Calculations on neutral antisite Si on the Ir sublattice in cubic IrRhZnSi in #216 (cell size N_atoms = 64) with DFT (PBEsol) yield a density of states within about 0.4 eV of the Fermi level of 0.444 states/eV per atom. Calculations on a neutral Ti vacancy defect (next to 3 C and 3 N) in rhombohedral Ti₈C₄N₃O in #166 (cell size N_atoms = 32) with DFT (PBEsol) yield a density of states within about 0.4 eV of the Fermi level of 0.288 states/eV per atom. With HSE06 hybrid DFT, we obtain for monoclinic Y₄Sn₃Si₅ in #5 a density of states within about 0.4 eV of the Fermi level of 0.341 states/eV per atom. With r2SCAN meta-GGA, we obtain for Li substituting for W in WP2 in Cmc21 (8.33% Li) a density of states within about 0.4 eV of the Fermi level of 0.204 states/eV per atom. With DFT-LDA, we obtain for a neutral Ga interstitial in Sr2Ag3GaAl4 in P-4m2 (30-atom cell) a density of states within about 0.4 eV of the Fermi level of 0.412 states/eV per atom. With HSE06 hybrid DFT, we obtain for a Se dopant on a S site (site 2 of 3) in monoclinic Y₆SiS₅ in #12 (5% Se-doped) a density of states within about 0.4 eV of the Fermi level of 0.329 states/eV per atom. With HSE06 hybrid DFT, we obtain for a Co dopant on a Cu site in monoclinic Y₃Cu₄Si₄ in #12 (1/12 substitution) a density of states within about 0.4 eV of the Fermi level of 0.178 states/eV per atom and a spin polarisation near the Fermi level of 0.33 %. With DFT-LDA, we obtain for a Mg dopant on a Cu site in orthorhombic Cu₂HgGeS₂Te₂ in #42 (1/8 substitution) a density of states within about 0.4 eV of the Fermi level of 0.156 states/eV per atom.